According to r2SCAN, Al_Mo at the unstable stacking fault along the 1/2[11̄1] slip path on (110) in Mo (molybdenum) in Im3̄m, cubic (remark: not checked against measurements) has an E_seg at the site nearest the fault plane, negative for binding of -0.384 eV and a change in fault energy per 1% of sites, estimated for a dilute random solid solution of -12.3 mJ/m².
According to PBEsol, wurtzite GaN with Lu on 8.33% of the cation sites (stress-free, one quasi-random Ga44Lu4N48 cell, single domain) (remark: not checked against measurements) has a stiffness coefficient C11 of 312 GPa, a stiffness coefficient C12 of 128 GPa, a stiffness coefficient C13 of 104 GPa, a stiffness coefficient C33 of 324 GPa and a stiffness coefficient C44 of 83 GPa.
At the r2SCAN+rVV10 level, h-BN-like GaN with 50% Y substitution on the cation sublattice, layers constrained to be planar (stress-free, one quasi-random Ga24Y24N48 cell) shows an effective coordination number of Ga of 3.5, a mean bond length around Ga of 1.990 Å, an effective coordination number of Y of 4.6, a mean bond length around Y of 2.289 Å, an effective coordination number of N of 3.6 and a mean bond length around N of 2.103 Å.
According to rev-vdW-DF2 with HSE06 band edges, S on O's site in HfZrO4 in P21 (an ordered alloy, on the 2a site with 2 Zr + 1 Hf + 1 O neighbours at a mean 2.21 Å, with the pure elements as reservoirs) (remark: not checked against measurements) has a formation energy with the Fermi level at midgap of 4.97 eV and an energetically most favorable charge state, Fermi level halfway between VBM and CBM of 0.00 e.
According to PBEsol ΔSCF on r2SCAN+rVV10 geometries, a C atom (in C2H3O2; bonded to 2 O and C) of reacted acetic acid (split into C2H3O2 (on Zr) and H (on O)) on hydroxylated monoclinic ZrO₂ (1̄11) facet with 4.5 μ-OH groups per nm² (coverage 0.75 per nm²) (remark: not checked against measurements; other products may be lower; less sure, as electrons probably drifted into a level that the hole pulls down) has a C 1s XPS chemical shift referenced to the C atom bonded to C and 2 O in the free AcOH molecule of -1.84 eV.
At the HISS level, interstitial H in amorphous In-Ga-Zn oxide (In:Ga:Zn = 10:1:1) (177-atom sample no. 4, Fermi level at the conduction band minimum, against ½H2) (remark: a learned potential made the glass; the activation energy is too high, to judge by measurements) shows a combined formation (lowest) and long-range migration energy, E_f + Eb, in the +1 charge state of 0.21 eV.
At the r2SCAN level, osmium replacing silicon (OsSi) in β-silicon nitride (net spin 1 μB at charge -5 and 0 μB at charge -6) (remark: an unsure charge correction; such values missed their lab check) shows an emission bandwidth at 0 K for hole capture by a center of charge -6 of 0.50 eV.
According to PBEsol, P21/c monoclinic ZrO₂ with 12.5% Y and 6.25% Si cation-site substitution and 3.12% compensating O-site vacancies (stress-free, one quasi-random Zr26Y4Si2O62 cell) (remark: not checked against measurements; the monoclinic phase is strongly distorted) has a shortest cell edge in the pseudocubic setting of 5.182 Å, a middle pseudocubic lattice parameter of 5.186 Å and a max(apc, bpc, cpc) of 5.358 Å.
According to ωB97M-V//ωB97X-D3(BJ), the gas-phase dissociation GeMe2Et⁺ → GeMeEt⁺ + CH3 (remark: not checked against measurements) has a dissociation energy (T = 0 K) of 3.55 eV.
According to RPBE-D3//r2SCAN+rVV10, Mo(CO)₆/bixbyite-In₂O₃(111) (clean surface) (coverage 0.56 per nm², intact) (remark: not checked against measurements; the gap nearly closes, so it's sensitive to the cell and method; a bond of the surface opens) has a ΔE_ads (negative means binding) of -0.38 eV.
According to ωB97M-V//r2SCAN+rVV10, clean beta-phase Ga₂O₃(010) substrate after H₂S adsorption (coverage 0.73 per nm², reacted: split into SH (on Ga) and H (on O), 1 S-H bond opened) (remark: not checked against measurements; the surface is metastable, as it has a lower form; other products may be lower) has an energy change on reactive adsorption of the gas-phase molecule (negative if exothermic) of -2.72 eV.
At the r2SCAN-D4//ωB97X-D3(BJ) level, the gas-phase dissociative ionization e⁻ + Ta(NtBu)(NEt2)3 → Ta(NtBu)(NEt2)2⁺ (rearranged) + NEt2 + 2 e⁻ (remark: not checked against measurements) shows a thermochemical threshold Eth(0 K) of 9.23 eV.
According to HSE06 ΔSCF on r2SCAN+rVV10 geometries, an O atom (in a molecule with no bond to the surface; bonded to C; accepting 2 H bonds from O) of intact adsorbed tBuCOOH on α-cristobalite SiO2(101) with 4.9 single silanols per nm² (coverage 0.61 per nm²) (remark: not checked against measurements) has a core-level O 1s binding-energy shift (relative to O bonded to C in gaseous tBuCOOH) of 0.15 eV.
According to HISS, F on N's site next to a vacancy of Ga in wurtzite GaN in P63mc (net spin 1 μB at charge +2 and 2 μB at charge +1) (remark: the spin is unsure; may be a broken-symmetry spin state; such barriers missed their lab check, and real ones can be far lower) has a height of the crossing point above the initial-state minimum in the configuration coordinate diagram, hole capture at q = +1 of 0.02 eV and a Marcus activation energy for hole capture by the defect in charge state +1 of 0.02 eV.
According to r2SCAN+rVV10, hexafluorobutadiene adsorbed on hydroxylated monoclinic HfO2(-111), with 2.3 terminal OH and 2.3 bridging OH per nm² (coverage 0.76 per nm², intact) (remark: not checked against measurements; a bond of the surface opens) has a ΔE_ads (negative means binding) of -1.16 eV.
At the ωB97M-V//ωB97X-D3(BJ) level, gaseous Me-amd⁺ (rearranged, cation of: the neutral radical of the N,N'-dimethylacetamidinato ligand) shows a spin multiplicity of the ground state of 1.
At the r2SCAN+rVV10 level, Sc-doped wurtzite AlN with Sc on 41.7% of cation sites ((0001) film at -3% biaxial strain, one quasi-random Al28Sc20N48 cell, single domain) (remark: not checked against measurements) shows a d33,f along the film normal of 6.32 pm/V.
According to r2SCAN, the boron-vacancy pair (BMg–VO) in rock salt magnesium oxide (charge +3, Cs symmetry, local vibrational mode: the 2nd highest of 4) (remark: its lab check passed, but had no case like this) has a mode frequency (harmonic) of 1142 cm⁻¹ and a harmonic local-mode frequency with boron-10 substituted for the defect's boron-11 atom of 1183 cm⁻¹.
At the rev-vdW-DF2 level, a 6-layer stack of BN in Ab Bc Ab Bc Ab Bc stacking (sites lettered from the bottom, anions in capitals) (remark: not checked against measurements) shows an in-plane lattice parameter a constrained to the monolayer value of 2.509 Å, an interlayer binding energy per van der Waals gap of 21.44 meV/Å^2, a change in electrostatic potential from the bottom vacuum to the top vacuum of 133.8 mV and a vertical electric polarisation P_2D (upwards taken as positive) of 1.185 pC/m.
At the HSE06 ΔSCF on r2SCAN geometries level, an O atom (of a hydroxyl; neighbours In at 2.08 Å (which has 6 O), In at 2.20 Å (5 O); H at 0.971 Å; 0.97 Å from the defect) at interstitial H (charge +1; as a hydroxyl; nearest metals Ga at 2.4 Å, Zn at 2.5 Å, In at 2.5 Å, Zn at 2.7 Å and In at 2.7 Å) in amorphous oxide with a metal composition of In:Ga:Zn = 4:2:3 (remark: a learned potential made the glass; without the cell's charged background, about 0.2 eV higher per unit of positive charge) shows an O 1s core-level binding energy shift relative to the O average in the defect-free film of 1.50 eV.
According to transition-state theory on optB88-vdW//r2SCAN+rVV10, the reaction MoF6 → MoF5* + F* at a full inhibitor layer of aniline (bound by aniline → C6H6N* + ½ H2; 4.5 per nm²) on bare (100) face of TiN (1.78 nm² cell, gas at 10 Pa) (remark: not checked against measurements; from a constrained structure, not a true saddle; the adsorbed precursor is ionized, so this holds only at about one per cell; the rate leaves out the wait in a deeper state, so may be far too fast; the top may be a constrained point on the way into the layer; with estimated vibrations) has an activation energy for reaction out of the adsorbed state from the Arrhenius equation at 400 °C of 1.55 eV and a decadic logarithm of the rate coefficient in s⁻¹ for reaction out of the adsorbed state at 400 °C of 0.5.
According to optB88-vdW//rev-vdW-DF2, Al(N(CH3)2)Cl2 adsorbed on Al/Co-terminated CoAl(110) (remark: the same calculation in rev-vdW-DF2 missed its lab check on binding energies; some starts fell apart, so it may be short-lived) has a harmonic free energy of adsorption at 10 Pa and 200 °C of -0.93 eV, a harmonic free energy of adsorption at 10 Pa and 300 °C of -0.64 eV and a harmonic free energy of adsorption at 10 Pa and 400 °C of -0.36 eV.
At the CCSD(T)//ωB97X-D3(BJ) level, the gas-phase dissociative electron attachment e⁻ + SH(NEt2) → S(NEt2) + H⁻ (remark: not checked against measurements) shows a thermochemical threshold Eth(0 K) of 2.20 eV.
According to HISS, (C_O + F) near the a-SiO₂/a-InGaZnO₄ interface (model 2) (2.0 Å into the amorphous InGaZnO4 from interface 1) (remark: one site in one model; a nearby site is lower; a lower state of another sort isn't counted; includes a wider rearrangement of the stack; not checked against measurements) has a binding energy of F relative to a free F atom (positive if bound), charge state +2 before and after binding of 3.55 eV.